With r2SCAN+rVV10, we obtain for double perovskite Cs2NaScBr6 a ΔHf of -2.04 eV/atom. Calculations on orthorhombic ZnGeN2 in Pna2_1, orthorhombic with r2SCAN+rVV10 yield a density of 6.12 g cm⁻³, a decomposition energy ΔEd (compound minus competing phases) of -235 meV per atom and an atomization energy per atom of 4.23 eV/atom. Calculations on trigonal BeCrO4 in P3_121, trigonal with r²SCAN yield a ΔHf of -2.12 eV/atom. With at 0 K, LDA, we obtain for Zn2VN3 in Cmc21 a max. clamped EO coefficient rij of 6.42 pm/V, a maximum n³r (clamped) of 175.6 pm/V and a maximum clamped n³r/ε (ε along the applied field) of 9.89 pm/V. Calculations on cubic Sr3ThN3H in Pm-3m, cubic with HSE06 yield a calculated band gap of 1.81 eV. With r²SCAN, we obtain for orthorhombic Pt2SiP in Pmn2_1, orthorhombic a density of 11.40 g cm⁻³, a decomposition energy ΔEd (compound minus competing phases) of 293 meV per atom and a N(EF) of 0.32 per eV per atom. With r2SCAN+rVV10, we obtain for orthorhombic BeAlF5 in Cmc2_1, orthorhombic a total magnetic moment per atom of 0.00 Bohr magnetons per atom. With HSE06, we obtain for orthorhombic Cu2ZrOI4 in Immm, orthorhombic a calculated band gap of 1.04 eV.